Calculated properties

Compound & Space group & Functional & Remark & Result \\
\hline
BaNa$_{3}$Ge$_{3}$ & P6$_{3}$/m & anisotropic Eliashberg theory in PBEsol & - & T$_{c}$ obtained by solving the anisotropic Eliashberg equations 0.0 K \\
holmium oxysulfide & P-3m1 & DFT (r2SCAN) & - & ion-clamped dielectric constant (r²SCAN) 4.77 \\
AgSnTe2 & P4/mmm & G₀W₀@r2SCAN & - & G0W0 quasiparticle lifetime of electrons 2 eV above the Fermi level 12.0 fs; electron IMFP at 2 eV (G0W0) 15.0 nm; electron IMFP at 5 eV (G0W0) 2.7 nm; inelastic lifetime τ of 2 eV holes in the G0W0 approximation 4.0 fs; hole λ$_{inel}$ (2 eV, G₀W₀) 3.3 nm \\
HoKO$_{2}$ & R-3m & r2SCAN+rVV10 & - & formation energy from the elements -3.1 eV atom⁻¹ \\
Bi$_{4}$Ba$_{8}$H$_{2}$O(0 0 1) surface & I4/mmm & DFT (r2SCAN) & - & surface energy γ 0.3 J m⁻² \\
Au$_{5}$V & Cmmm & DFT (r2SCAN) & - & formation energy from the elements -0.1 eV atom⁻¹ \\
BaSbO2Cl & Cmcm & r2SCANh & without LO-TO splitting & highest phonon wavenumber at q = 0 (without LO–TO splitting) 610 1/cm \\
K2LiInAs2 & Cmce & MPB, on r2SCAN with the gap of HSE06 & - & minimum center-to-center spacing of two waveguides at a wavelength of 1310 nm 1115 nm \\
copper chromium diselenide & R3m & DFT (r2SCAN) & - & largest local moment 2.95 Bohr magnetons; J$_{s}$ 0.00 T; energetic preference for ferromagnetism over the lowest-lying alternative ordering -3 meV per magnetic atom \\
NbCe$_{6}$O$_{12}$ & R-3 & hybrid DFT (HSE06) & - & calculated VBM–CBM gap 0.0 eV \\
Bi$_{2}$Ba$_{5}$O$_{2}$ & Ima2 & G₀W₀@r2SCAN (with r2SCAN's spin-orbit coupling added) & - & calculated G0W0+SOC direct band gap 1.39 eV; calculated energy difference between the lowest direct and fundamental quasiparticle gaps (G₀W₀ including spin–orbit coupling) 0.08 eV \\
CuRbO$_{2}$ & Cmcm & strained cells' levels (r2SCAN, without spin-orbit coupling) & - & electron deformation potential 1.4 eV \\
Ga$_{2}$MoTi$_{3}$ & P-3m1 & DFT (r2SCAN) & - & B$_{0}$ 153 GPa \\
SnTc$_{2}$Ti$_{3}$ & P4/mmm & DFT (r2SCAN) & - & calculated VBM–CBM gap 0.0 eV \\
Na3CuTe2 & Pnma & r2SCAN+rVV10 & - & maximum directional lattice thermal conductivity at 300 K from the Boltzmann transport equation with r2SCAN 1.35 W/mK \\
Cs2Mg3Te4 & Ibam & DD-RSH-CAM with spin-orbit coupling & - & calculated VBM–CBM gap 3.9 eV \\